DFT results

Task: estimate the DFT-HSE06 result for a chemically disordered alloy of CuAlₓGa₁₋ₓSe₂ (x = 0.5) (I4̄2d).
Answer: computed band gap 1.8 eV
When undoped CuAl0.5Ga0.5Se2 (alloy) is measured, the band gap is 2.21 eV (single crystal, 10 K, from A exciton series, wavelength-modulated reflectivity).

Q: What does DFT-r2SCAN give for the (101̄0) face of C14 TiZn₂ (outermost layer half a plane of Zn, subsurface 2 Zn and Ti₂Zn)?
A: The work function is 4.4 eV.

Task: estimate the DFT-r2SCAN result for a chemically disordered alloy of SrHfₓZr₁₋ₓO₃ (x = 0.75) (I4/mcm) (remark: The cell didn't keep the structure that is given, since the atoms of one kind of site moved 0.34 Å together, so its values are those of a distorted form).
Answer: mean lengths of the given structures bonds (Hf–O) 2.08 Å and mean lengths of the given structures bonds (Zr–O) 2.09 Å

Q: What does r2SCAN+rVV10 with HSE06 band edges give for Zn vacancy in Mg3ZnSe4 (P-43m)?
A: The transition level above valence band (-1/-2) is 1.84 eV and the transition level below conduction band (-1/-2) is 1.41 eV.

Q: What does DFT-r2SCAN give for the (111) face of BaPd₂Si₂ (Cmcm) (outermost layer Si, subsurface Pd)?
A: The outer atoms move out from slab middle (Si) is -0.12 Å.

Q: What does DFT-r2SCAN give for monoclinic CuF2 (P21/c)?
A: The energy above hull is 0.0 meV/atom, the cohesive energy is 3.72 eV/atom and the density is 4.90 g/cm³.
Experimentally, it has a cohesive energy of 3.55 eV per atom (heats of formation) and a density of 4.85 g/cm³.

Task: estimate the DFT-r2SCAN result for the Hf–P antisite pair in Hf₃P₂ (Pnma) (charge: 0).
Answer: energy to exchange two nearby atoms 5.53 eV

Task: estimate the DD-RSH-CAM result for Nb substituting for Mo in Cu₂MoO₄ (Fddd) (remark: further charges may be stable).
Answer: transition level above valence band (0/-1) 2.24 eV and transition level below conduction band (0/-1) 1.30 eV

Q: What does PBE0 give for Si substituting for Al in sapphire (Al₂O₃) (remark: some electrons of Si_Al(-2) may be the host's own; some electrons of Si_Al(-3) may be the host's own)?
A: The transition level above valence band (-2/-3) is 8.27 eV.

Task: estimate the DFT-HSE06 result for a H interstitial defect in YSc₂In₃Se₆ (C2/m).
Answer: transition level above valence band (0/-1) 0.00 eV and transition level below conduction band (0/-1) 0.73 eV

Task: estimate the DFT-r2SCAN result for the (101) face of SrZn₅ (Pnma) (outermost layer Sr, subsurface Zn).
Answer: surface energy 0.9 J/m²

Task: estimate the r2SCAN with HSE06 band edges result for Sn substituting for In in InTa(PO₄)₂(SO₄) (Cc).
Answer: emission width at 300 K (hole capture at charge 0) 0.82 eV

Q: What does r2SCAN with HSE06 band edges give for a native C interstitial in MgB₂C₂ (Cmce) (Δμ at the growth limit of lowest defect ΔH_f) (remark: further charges may be stable)?
A: The formation energy with Fermi level at valence band top (charge 0) is 3.56 eV, the formation energy with Fermi level at valence band top (charge -1) is 4.31 eV and the formation energy with Fermi level at valence band top (charge -2) is 5.51 eV.

Task: estimate the r2SCAN+rVV10 result for the (100) face of TiSe₃ (P2₁/m) (outermost layer Se, subsurface Ti, from the bulk band edges).
Answer: electron affinity 4.6 eV

Task: estimate the r2SCAN+rVV10 result for the (101̄) face of C₆H₃Li₂N₃O₇ (P2₁) (outermost layer H (out of LiH), subsurface H (out of NH), CO (out of LiCO₂N), CH, half a plane of O, LiON (out of LiCO₂N), C, O, N (out of NH), CON, Li (out of LiH) and O).
Answer: outer atoms move out from slab middle (H) -0.28 Å

Task: estimate the r2SCAN with HSE06 band edges result for K substituting for Ba in Ba₂MgB₆O₁₂ (R3̄) (remark: further charges may be stable).
Answer: zero phonon line (electron capture at charge 0) 5.52 eV, relaxation energy (electron capture at charge 0) 1.32 eV, mean phonon energy (electron capture at charge 0) 112 meV, classical barrier to nonradiative capture (electron capture at charge 0) 3.34 eV, emission peak if radiative (electron capture at charge 0) 4.20 eV and emission width at 300 K (electron capture at charge 0) 0.92 eV

Task: estimate the DFT-HSE06 result for Ti substituting for Zn in ZnTe (F4̄3m).
Answer: zero phonon line (electron capture at charge +1) 1.65 eV, relaxation energy (electron capture at charge +1) 0.21 eV, mean phonon energy (electron capture at charge +1) 20 meV, lower bound on the Huang Rhys factor (electron capture at charge +1) 10.5, classical barrier to nonradiative capture (electron capture at charge +1) 2.41 eV and emission peak if radiative (electron capture at charge +1) 1.44 eV

Task: estimate the DFT-r2SCAN result for the (100) face of ZrCuSiAs (P4/nmm) (outermost layer ZrCuSiAs, subsurface ZrCuSiAs).
Answer: work function 4.5 eV

Q: What does r2SCAN+rVV10 with HSE06 band edges give for Ni substituting for Zn in Cu₂ZnGeTe₄ (I4̄)?
A: The unpaired electrons (charge 0) is 2 and the unpaired electrons (charge -1) is 1.

Task: estimate the DFT-r2SCAN result for an electron trapped by its own lattice distortion in MgCN₂ (R3̄m).
Answer: trapping energy 0.82 eV, level below conduction band 3.19 eV and distortion energy 2.37 eV

Task: estimate the r2SCAN+rVV10 result for the (0001) face of CdSn₂As₂ (R3̄m) (outermost layer Sn, subsurface As).
Answer: work function 4.5 eV

Task: estimate the DFT-r2SCAN result for the (001) face of Mn₁₃Si₃ (P4mm) (outermost layer 4 Mn, subsurface Mn₂Si and, on the other side, outermost layer Mn, subsurface 2 Si, Mn, 4 Mn and Mn).
Answer: mean surface energy 1.85 J/m² and mean tensile surface stress averaged over directions 0.6 N/m

Q: What does DFT-r2SCAN give for the (210) face of RbBa₂(N₃)₅ (P2/c) (outermost layer 3 N, subsurface 2 N, 3 N and RbBa₂N₃)?
A: The filled surface states above valence top is 0.41 eV and the tensile surface stress averaged over directions is 0.2 N/m.

Task: estimate the DFT-HSE06 result for the (001) face of LiGaAs₂O₇ (C2) (outermost layer half a plane of LiGa, subsurface O, from the bulk band edges).
Answer: ionization energy 9.8 eV